Calculated properties

| Compound | Space group | System | Method | Remark | Initial-state Si 2p core-level shift (CLS) in binding energy vs. pristine bulk, mean over 3 atoms 2.1 Å from the defect centre [eV] | Si 2p XPS binding energy shift from the pristine host (initial-state approximation, one atom 3.3 Å away from the defect center) [eV] | Si 2p XPS binding energy shift from the pristine host (initial-state approximation, one atom 3.7 Å away from the defect center) [eV] | Initial-state Si 2p core-level shift (CLS) in binding energy vs. pristine bulk, mean over 2 atoms 3.9 Å from the defect centre [eV] | Si 2p XPS binding energy shift from the pristine host (initial-state approximation, one atom 4.0 Å away from the defect center) [eV] | Initial-state Si 2p core-level shift (CLS) in binding energy vs. pristine bulk, mean over 3 atoms 4.1 Å from the defect centre [eV] |
|---|---|---|---|---|---|---|---|---|---|---|
| diamond cubic Si | Fd-3m | C on Si's site next to interstitial Cl, charge -1 | DFT (r2SCAN) | such values missed their lab check; one k-point can split like atoms by about 0.3 eV; the frozen core may make Si's shifts 10 to 20% too large | -0.10 | -0.08 | -0.15 | -0.58 | -0.59 | -0.32 |